Computed values

Calculations on Rh10WCr (Cm, monoclinic) with HSE06 yield an average DOS within approximately ±0.4 eV of the Fermi level of 0.755 states/eV per atom.